First-principles data

Pd$_3$InSn$_2$ (P$\bar{6}$m2)
functional: PBEsol
remark: doubtful
energy relative to the P6/mmm ordering with 60% unlike pairs: 47.80 meV per atom

Ru$_3$GaGe$_2$ (P6/mmm), P6/mmm ordered phase, 30% dissimilar pairs
functional: HSE06
remark: doubtful: it includes the strain energy of another functional's geometry
energy relative to the P6/mmm ordering with 60% unlike pairs: 101.8 meV per atom